With r²SCAN+rVV10 shifted to the HSE06 gap, we obtain for RhSbS4 in C2/m a calculated absorption onset relative to the band gap of 0.34 eV, a threshold energy for direct absorption of 10 per micrometer of 2.18 eV, a linear absorption coefficient (direct transitions, 589 nm) of 5.4 per μm and an ideal solar cell efficiency η (thickness L = 0.5 μm, direct absorption) of 17.8 %.